Simulation summary

Q: What does r2SCAN+rVV10 give for Ba3CuU2S9 (Cm)?
A: The splitting between the top valence band and the next same-spin band is 0.06 eV and the depth of the opposite-spin valence-band top below the VBM is 0.03 eV.

Q: What does r2SCAN+U give for Ba4Mn3O10 (Cmce)?
A: The splitting between the top valence band and the next same-spin band is 0.00 eV.

Q: What does r2SCAN+U give for Sr3Ti2MoO9 (C2/m)?
A: The splitting between the top valence band and the next same-spin band is 0.01 eV.

Q: What does r2SCAN+U give for Na2CuNiF6 (P2_1/c)?
A: The splitting between the top valence band and the next same-spin band is 0.45 eV.

Q: What does r2SCAN+U+rVV10 give for K3CaMn2Br9 (P-3m1)?
A: The splitting between the top valence band and the next same-spin band is 0.00 eV.

Task: estimate the r2SCAN meta-GGA result for Fr2TlCuF6 (Fm-3m).
Answer: splitting between the top valence band and the next same-spin band 0.84 eV

Task: estimate the r2SCAN+U result for Sr3Ta2VO9 (P-3m1).
Answer: splitting between the top valence band and the next same-spin band 0.10 eV

Q: What does r2SCAN meta-GGA give for tondiite (Cu3Mg(OH)6Cl2)?
A: The splitting between the top valence band and the next same-spin band is 0.02 eV.

Q: What does r2SCAN+U+rVV10 give for Tl2WBr6 (I4/m)?
A: The splitting between the top valence band and the next same-spin band is 0.08 eV.

Task: estimate the r2SCAN+U result for BaLaCrTiO6 (Pmma).
Answer: splitting between the top valence band and the next same-spin band 0.00 eV

Task: estimate the r2SCAN+U result for KNiCl3 (P63cm).
Answer: splitting between the top valence band and the next same-spin band 0.00 eV

Task: estimate the r2SCAN+rVV10 result for CsGdZnSe3 (Cmcm).
Answer: splitting between the top valence band and the next same-spin band 0.00 eV